DFT results

We ran HSE06 hybrid DFT on orthorhombic HgBeF4 (Cmcm, No. 63) and found that its calculated smallest valence-to-conduction band separation at the same k-point is 4.92 eV, its density is 5.52 g/cm³ and its formation energy with respect to competing phases is 12 meV atom⁻¹.
We ran HSE06 hybrid DFT on orthorhombic AgHgSI (I212121, No. 24) and found that its calculated smallest valence-to-conduction band separation at the same k-point is 1.55 eV.
We ran HSE06 hybrid DFT on monoclinic LiAgIn2S4 (Pc, No. 7) and found that its calculated smallest valence-to-conduction band separation at the same k-point is 2.44 eV.
We ran HSE06 hybrid DFT on TcO3F (P21/c) and found that its calculated smallest valence-to-conduction band separation at the same k-point is 3.98 eV.
When trigonal BiCoIrO6 (P312, No. 149) is calculated with r2SCAN meta-GGA, the calculated smallest valence-to-conduction band separation at the same k-point is 0.26 eV.
When orthorhombic Lu3BiO6 (Cmc21, No. 36) is calculated with HSE06 hybrid DFT, the calculated smallest valence-to-conduction band separation at the same k-point is 2.66 eV.
We ran HSE06 hybrid DFT on rhombohedral YTiCl7 (R3, No. 146) and found that its calculated smallest valence-to-conduction band separation at the same k-point is 2.73 eV.
When orthorhombic Cs2CaScI6 (Imm2, No. 44) is calculated with HSE06 hybrid DFT, the calculated smallest valence-to-conduction band separation at the same k-point is 1.47 eV and the calculated band-gap energy (incl. SOC) is 1.29 eV.